Calculated properties

Calculations on a bilayer of α-In2Se3-type Ga2S3 (fourfold side up) on α-In2Se3-type Ga2S3 (fourfold side down) in AbBcA BcAaB stacking (anion positions in capital letters, lowest atomic plane first) with optB86b-vdW (remark: not checked against measurements) yield a VBM relative to the vacuum level above of -5.477 eV and a CBM vs. vacuum (top surface) of -3.883 eV.